DFT results

optB88-vdW//rev-vdW-DF2 predicts that the reaction Rh(C2H4)2(acac)* + H* → Rh(C2H4)2* + Hacac* on Rh(111) (Hacac: acetylacetone (enol), acac: acetylacetonate) (remark: the same calculation in rev-vdW-DF2 missed its lab check; only an estimate, as no saddle converged) has an activation barrier from the separately adsorbed reactants of 0.93 eV.